DFT results

Compound & Space group & Method & Result \\
\hline
Rh3ZnC & Pm-3m & DFT-r2SCAN & PDOS(E$_{F}$) of rhodium 4d orbitals per eV per atom of Rh 1.07; PDOS(E$_{F}$) of zinc 3d orbitals per eV per atom of Zn 0.005; PDOS(E$_{F}$) of carbon 2p orbitals per eV per atom of C 0.029 \\
orthorhombic La$_{2}$Co$_{3}$Ga & Fmmm, No. 69 & DFT-r2SCAN & net magnetic moment μ 0.00 Bohr magnetons per atom \\
SnMn$_2$CeO$_6$ & R3 & r2SCAN+U & electric field gradient V$_{zz}$ at Sn 1.63 ×10²¹ V/m²; η of the EFG at Sn 0.00 \\
Ag4FeF8 & C2/m & r2SCAN+U & μ_0M_s 0.22 T; spin polarization at E$_{F}$ 92 % \\